DFT results

r2SCAN meta-GGA predicts that body-centered cubic K (0 0 1) (5.2 Å film) (remark: doubtful) has a density of states within about 0.2 eV of the Fermi level of 0.805 states/eV per atom. DFT (PBEsol) predicts that AlGe₁₀Si in P1 (far pair) has a lattice constant a of 8.025 Å, a lattice constant b of 8.006 Å, a lattice constant c of 10.66 Å and a shortest distance between the two Al atoms of 4.669 Å.